The reaction C2H5* + H2 → C2H6 + H* at a full inhibitor layer of iodoethane (bound by EtI + H* → C2H5* + HI; 4.5 per nm²) on amorphous Al2O3 with 7.2×10¹⁴ OH/cm² (1.11 nm² cell) was studied in r2SCAN+rVV10 (remark: this method missed its lab check on layers' densities and losses; one patch of a glass that a learned potential made; the slab has a lower form), where its E_a from the adsorbed state equals 3.59 eV, its TS energy relative to separated reactants equals 3.47 eV and its reaction energy from the separated reactants to the separated products equals -1.15 eV.

Within r2SCAN+rVV10, the etch step (*Si)2(*SiH)Si(OH) + HBr(g) → (*Si)2SiBr(OH) + *SiH2 (HBr breaking the Si-Si dimer bond) on OH/H-terminated Si(100)-(2×1), one OH and one H per dimer, with the OH groups all on one side of the row (1.18 nm² cell) (remark: this method missed its lab check on barriers) is found to have an intrinsic activation energy (relative to the adsorbed reactant) of 1.00 eV, a TS energy relative to separated reactants of 0.49 eV and a reverse activation energy of 1.53 eV.